When the (114) surface plane of NiTaB2 (space group I41/amd) is calculated with DFT-r2SCAN, the surface energy per unit area is 2.76 J/m2.

We ran r2SCAN+rVV10 on the (120) surface plane of TiZnN2 (space group Pm) (remark: may be polar) and found that its surface energy per unit area is 1.97 J/m2.